{"compound": "cubic Ag3VTe4", "space_group": "P-43m", "method": "HSE06 with spin-orbit coupling", "excess of the least direct gap over the band gap by HSE06 with spin-orbit coupling [eV]": 0.25, "narrowing of HSE06's band gap by spin-orbit coupling [eV]": 0.11}
{"compound": "Ag2CdGeTe4", "space_group": "I-4", "method": "HSE06 with spin-orbit coupling", "excess of the least direct gap over the band gap by HSE06 with spin-orbit coupling [eV]": 0.00, "narrowing of HSE06's band gap by spin-orbit coupling [eV]": 0.25}